compound & symmetry & case & method & remark & energy of substitution [eV] \\
\hline
4H-SiC & - & Be substituting for Si (site 1 of 2), substituted fraction x = 1/36 & HSE06 hybrid DFT & doubtful: it includes the strain energy of another functional's geometry & 4.69 \\
ZrRhPdAu intermetallic & Pmmm & Co substituting for Pd, substituted fraction x = 1/8 & r2SCAN meta-GGA & - & 0.97 \\